First-principles data

According to r²SCAN, Pd8Nb3Ta (space group Immm) (remark: doubtful: the cell and its end members may not have kept one structure) has an enthalpy of mixing ΔH_mix from the I4/mmm end members TaPd2 and NbPd2 of 0.207 meV/atom.